Computed values

* SrTiIr [P4/nmm]: r2SCAN ωp 2.58 eV, r.m.s. Fermi speed 2.41 ×10⁵ m/s, product of electrical resistivity ρ and carrier mean free path λ 20.1 ×10⁻¹⁶ Ω m², min. plasma freq. 1.34 eV, highest plasma frequency ωp in any direction 3.02 eV, ρλ product along the best axis 15.2 ×10⁻¹⁶ Ω m²
* Ti2PtAuAl2 [P-6m2]: r2SCAN ωp 3.85 eV, r.m.s. Fermi speed 4.58 ×10⁵ m/s, product of electrical resistivity ρ and carrier mean free path λ 16.1 ×10⁻¹⁶ Ω m², min. plasma freq. 3.36 eV, highest plasma frequency ωp in any direction 4.68 eV, ρλ product along the best axis 11.3 ×10⁻¹⁶ Ω m²
* Sc5Mg4Au [P4/mmm]: r2SCAN ωp 3.48 eV, r.m.s. Fermi speed 3.64 ×10⁵ m/s, product of electrical resistivity ρ and carrier mean free path λ 16.1 ×10⁻¹⁶ Ω m², min. plasma freq. 3.06 eV, highest plasma frequency ωp in any direction 3.67 eV, ρλ product along the best axis 14.7 ×10⁻¹⁶ Ω m²
* Ba2HoReO6 [Fm-3m]: r2SCAN ωp 1.66 eV, r.m.s. Fermi speed 1.96 ×10⁵ m/s, product of electrical resistivity ρ and carrier mean free path λ 35.9 ×10⁻¹⁶ Ω m²
* Pr2Pd2Pb [P4/mbm]: r2SCAN ωp 3.76 eV, r.m.s. Fermi speed 5.02 ×10⁵ m/s, product of electrical resistivity ρ and carrier mean free path λ 18.8 ×10⁻¹⁶ Ω m², min. plasma freq. 3.27 eV, highest plasma frequency ωp in any direction 4.57 eV, ρλ product along the best axis 15.2 ×10⁻¹⁶ Ω m²
* LiYCuIn [F-43m]: r2SCAN ωp 1.69 eV, r.m.s. Fermi speed 3.52 ×10⁵ m/s, product of electrical resistivity ρ and carrier mean free path λ 62.5 ×10⁻¹⁶ Ω m²
* MnFe3Rh4 [P4/mmm]: r2SCAN ωp 4.99 eV, r.m.s. Fermi speed 6.24 ×10⁵ m/s, product of electrical resistivity ρ and carrier mean free path λ 16.3 ×10⁻¹⁶ Ω m², min. plasma freq. 4.95 eV, highest plasma frequency ωp in any direction 5.06 eV, ρλ product along the best axis 14.8 ×10⁻¹⁶ Ω m²
* WAlSi [Fdd2]: r2SCAN ωp 3.56 eV, r.m.s. Fermi speed 4.07 ×10⁵ m/s, product of electrical resistivity ρ and carrier mean free path λ 16.4 ×10⁻¹⁶ Ω m², min. plasma freq. 3.21 eV, highest plasma frequency ωp in any direction 3.77 eV, ρλ product along the best axis 14.5 ×10⁻¹⁶ Ω m²
* Hf2Ni6Ga [P-3m1]: r2SCAN ωp 3.45 eV, r.m.s. Fermi speed 3.52 ×10⁵ m/s, product of electrical resistivity ρ and carrier mean free path λ 16.0 ×10⁻¹⁶ Ω m², min. plasma freq. 3.04 eV, highest plasma frequency ωp in any direction 4.15 eV, ρλ product along the best axis 12.2 ×10⁻¹⁶ Ω m²
* LaNi2GaSb [P4/nmm]: r2SCAN ωp 3.87 eV, r.m.s. Fermi speed 4.54 ×10⁵ m/s, product of electrical resistivity ρ and carrier mean free path λ 15.3 ×10⁻¹⁶ Ω m², min. plasma freq. 2.97 eV, highest plasma frequency ωp in any direction 4.25 eV, ρλ product along the best axis 12.6 ×10⁻¹⁶ Ω m²
* Ba4SrMg5 [P4/mmm]: r2SCAN ωp 3.50 eV, r.m.s. Fermi speed 4.99 ×10⁵ m/s, product of electrical resistivity ρ and carrier mean free path λ 21.6 ×10⁻¹⁶ Ω m², min. plasma freq. 3.15 eV, highest plasma frequency ωp in any direction 3.66 eV, ρλ product along the best axis 18.5 ×10⁻¹⁶ Ω m²
* SrZn2AlGe [Imm2]: r2SCAN ωp 4.65 eV, r.m.s. Fermi speed 8.57 ×10⁵ m/s, product of electrical resistivity ρ and carrier mean free path λ 20.7 ×10⁻¹⁶ Ω m², min. plasma freq. 2.63 eV, highest plasma frequency ωp in any direction 5.46 eV, ρλ product along the best axis 15.5 ×10⁻¹⁶ Ω m²
* Mg2Co3Ga5 [C2/c]: r2SCAN ωp 2.23 eV, r.m.s. Fermi speed 2.75 ×10⁵ m/s, product of electrical resistivity ρ and carrier mean free path λ 29.4 ×10⁻¹⁶ Ω m², min. plasma freq. 2.01 eV, highest plasma frequency ωp in any direction 2.45 eV, ρλ product along the best axis 25.1 ×10⁻¹⁶ Ω m²
* Zr10GaSb6 [P-31m]: r2SCAN ωp 2.42 eV, r.m.s. Fermi speed 3.16 ×10⁵ m/s, product of electrical resistivity ρ and carrier mean free path λ 30.0 ×10⁻¹⁶ Ω m², min. plasma freq. 1.76 eV, highest plasma frequency ωp in any direction 3.37 eV, ρλ product along the best axis 16.8 ×10⁻¹⁶ Ω m²
* TlTe2O6 [Fd-3m]: r2SCAN ωp 1.40 eV, r.m.s. Fermi speed 6.07 ×10⁵ m/s, product of electrical resistivity ρ and carrier mean free path λ 160 ×10⁻¹⁶ Ω m²
* Ag3InGa3 [P63/mmc]: r2SCAN ωp 6.55 eV, r.m.s. Fermi speed 8.92 ×10⁵ m/s, product of electrical resistivity ρ and carrier mean free path λ 11.0 ×10⁻¹⁶ Ω m², min. plasma freq. 5.98 eV, highest plasma frequency ωp in any direction 7.56 eV, ρλ product along the best axis 8.30 ×10⁻¹⁶ Ω m²